HSE06 ΔSCF on r2SCAN+rVV10 geometries gives a Si atom (in C2H9N2Si; bonded to N and 2 C, and to O of the surface) of the adsorbed product of the step O-SiMe2(NMe2)* + N2H4 → O-SiMe2(NHNH2)* + HNMe2 (earlier: SiMe2(NMe2)2 binds at O-H and loses NMe2 as HNMe2) on α-cristobalite SiO2(101) with 4.9 single silanols per nm² (coverage 0.61 per nm²) (remark: not checked against measurements; the product may have lower forms) a Si 2p3/2 binding energy shift with respect to Si bound to 2 N and 2 C in gas-phase bis(dimethylamino)dimethylsilane of 1.01 eV. PBEsol ΔSCF on r2SCAN+rVV10 geometries predicts that a Si atom (in SiH3; bonded to 3 H, and to Si of the surface) of reacted Si2H6 (split into ClH3Si (with Cl from the slab, with no bond to the surface) and SiH3 (on Si)) on silicon (100) surface in the 2×1 reconstruction with one chlorine atom bonded to each dimer atom (coverage 0.85 per nm²) (remark: not checked against measurements; other products may be lower) has a chemical shift ΔE<sub>b</sub> of the silicon 2p3/2 binding energy relative to silicon bonded to 3 hydrogen atoms and to silicon in Si<sub>2</sub>H<sub>6</sub> vapour of -1.35 eV. PBEsol ΔSCF on r2SCAN+rVV10 geometries predicts that a Si atom (in Br3Si; bonded to 3 Br, and to O of the surface) of reacted SiBr4 (split into Br3HOSi (with OH from the slab, with no bond to the surface) and Br (on Al)) on OH-terminated amorphous Al<sub>2</sub>O<sub>3</sub> (7.2 OH nm⁻²) (coverage 0.90 per nm²) (remark: not checked against measurements; one small patch, and a learned potential made the glass; the surface is metastable, as it has a lower form; other products may be lower) has a shift in Si 2p3/2 core ionisation energy relative to silicon attached to 4 Br in SiBr<sub>4</sub> gas of -1.56 eV.